At the GFN1-xTB (tight binding) level, AgIr7 (P4/mmm) shows a minimum optical phonon frequency ω_min at the Γ point (imaginary modes negative) of 32.22 cm⁻¹.
At the PET-OMAD-S (machine-learned potential) level, RuIrGa2 (P4/mmm) shows a C44 of 98.86 GPa, a Voigt-Reuss-Hill Poisson ratio ν_VRH of 0.314, a speed of sound (longitudinal, polycrystalline) of 5.033 km s⁻¹, a polycrystalline shear wave velocity of 2.622 km s⁻¹ and a Debye temperature from elastic wave velocities of 366.9 K.
At the r2SCAN level, Nb4Mo (I4/m, No. 87) (+1% biaxial strain in the (001) plane) (remark: without LO-TO splitting) shows a highest Γ-point phonon frequency of 218 cm⁻¹.
According to MACE-MPA-0 (machine-learned potential), Sn4SiGe5 (Imm2, No. 44) (-1% biaxial strain in the (010) plane) (remark: without LO-TO splitting) has a highest Γ-point phonon frequency of 276 cm⁻¹.
At the r2SCAN level, PbSn4Te5 (R-3m, No. 166) shows a minimum optical phonon frequency ω_min at the Γ point (imaginary modes negative) of -42.25 cm⁻¹.
According to r2SCAN, GaBP2 (R3m, No. 160) (+2% biaxial strain in the (0001) plane) (remark: without LO-TO splitting) has a highest Γ-point phonon frequency of 727 cm⁻¹.
According to r2SCAN+D4, Mg2CaI6 (C2/m, No. 12) (remark: doubtful) has an electron band mass of 0.80 m₀.
At the LDA level, LaCuC2 (Amm2) (remark: doubtful: it includes the strain energy of another functional's geometry) shows a heat of formation of 0.01 eV per atom.
According to r2SCAN, InGa3P4 (P3m1, No. 156) has a cell volume per atom of 21.6 A^3/atom.
At the r2SCAN level, Hf2C (P-31m, No. 162) shows a calculated bandgap energy of 0.00 eV.
According to BEEF-vdW, YCuSnSe2S (Cc, No. 9) has an electron band mass of 0.58 m₀.
At the r2SCAN level, RbCoF6 (R-3m, No. 166) shows a minimum optical phonon frequency ω_min at the Γ point (imaginary modes negative) of -98.77 cm⁻¹.
At the HSE12s+SOC level, Zn7Rh (Fm-3m, No. 225) (remark: doubtful) shows a density of states N(E) averaged over approximately E_F ± 0.2 eV of 0.292 states/eV per atom.
At the r2SCAN-L level, RuPdNi2 (P4/mmm, No. 123) (on the lattice of MnPdNi2) shows a degree of spin polarisation around E_F of -47.02 % and a largest local magnetic moment (spin contribution) of 1.731 μ_B.
According to PET-OMAD-S (machine-learned potential), Ta2Co (I4/mcm, No. 140) (-1% biaxial strain in the (110) plane) has a minimum optical phonon frequency ω_min at the Γ point (imaginary modes negative) of 95.21 cm⁻¹.
At the HSE06 level, ScAl2CNO (R-3m, No. 166) (+3% uniaxial strain along [11-20]) shows a calculated bandgap energy of 0.95 eV.